Computed values

[HSE06] InAl3P2As2 (Cm), O substituting for P (next to 3 Al and 1 In), 1 in 8: substitution energy = -1.24 eV
[AM05] CaCrMnP2 (I-4m2), Sr substituting for Ca, 1 in 5 (remark: doubtful: it includes the strain energy of another functional's geometry): substitution energy = 0.40 eV
[BEEF-vdW] Zr2CrIr2CuAl2 (P-4m2, tetragonal), Pt atom occupying an Ir lattice site (site 2 of 2), 1 out of 8 (remark: doubtful: it includes the strain energy of another functional's geometry): substitution energy = -0.09 eV
[SOGGA] GdOCl (P4/nmm), Se substituting for Cl, 1 in 8 (remark: doubtful: it includes the strain energy of another functional's geometry): substitution energy = 3.13 eV